DFT results

At the SCAN+rVV10 level, CaZn4Ge3 in P4/mmm shows a density of electronic states g(E) within roughly 0.4 eV on either side of the Fermi level of 0.192 states/eV per atom. At the r²SCAN level, a neutral Zn-on-S antisite defect (next to 1 Cd and 3 Zn) in CdZn3S2Te2 in Pm, No. 6 (32-atom cell, from the pure elements) shows a formation energy of 4.1 eV. At the SevenNet-0 (machine-learned potential) level, a (1 1 0)-oriented surface of Cs2HgF6 in Fm-3m, No. 225 (9.6 Å film) shows a γ_surf of 0.1 J/m^2. At the PET-OMat-S (machine-learned potential) level, a (0 1 0)-oriented surface of Sr6S5Se in C2/m, No. 12 (12.7 Å film) shows a γ_surf of 0.8 J/m^2.